PET-OMAD-S (machine-learned potential) gives a (001)-oriented surface of tantalum aluminum boride TaAlB (Cmcm) (4.6-Å-thick slab) a surface energy γ of 2.7 J/m2.

HSEsol gives the (100) surface of Au2InSn (Pmmn) (4.2 Å film) (remark: doubtful: it includes the strain energy of another functional's geometry) a surface energy γ of 0.8 J/m2.